Within GGA-PBEsol, Ca2Rh3Co2B4 (Fmmm) is found to have an electron-phonon resistivity at 300 K of 36.7 μΩ cm.
CaScNi2Al4 (Amm2) (on the lattice of YScNi2Al4) was studied in r²SCAN, where its electron-phonon resistivity at 300 K equals 21.8 μΩ cm.
W4Mo3 (R-3m) was studied in GGA-PBEsol, where its electron-phonon resistivity at 300 K equals 5.8 μΩ cm.
Ru2GeSb (Pmc21) was studied in GGA-PBEsol, where its electron-phonon resistivity at 300 K equals 90.7 μΩ cm.
Within GGA-PBEsol, BaZnAl3 (I4mm) is found to have an electron-phonon resistivity at 300 K of 19.0 μΩ cm.
Ag2Cu3 (C2/m) was studied in GGA-PBEsol, where its electron-phonon resistivity at 300 K equals 2.1 μΩ cm.
V2AlC (R-3m) was studied in GGA-PBEsol, where its electron-phonon resistivity at 300 K equals 32.2 μΩ cm. Measurements on V2AlC (MAX phase) find a resistivity of 25 μΩ cm (300 K, residual resistivity ratio 7.1).
V4ZnAlC2 (P-6m2) was studied in GGA-PBEsol, where its electron-phonon resistivity at 300 K equals 40.2 μΩ cm.
Within GGA-PBEsol, C15 TaV2 (Fd-3m) is found to have an electron-phonon resistivity at 300 K of 81.2 μΩ cm.
Within GGA-PBEsol, TaMoCo2 (Pmmm) is found to have an electron-phonon resistivity at 300 K of 16.2 μΩ cm.
Within GGA-PBEsol, WN (P63mc) is found to have an electron-phonon resistivity at 300 K of 48.5 μΩ cm.
Zr3BN (R-3) (with the lattice vectors of Zr3CN) was studied in r²SCAN, where its electron-phonon resistivity at 300 K equals 96.9 μΩ cm.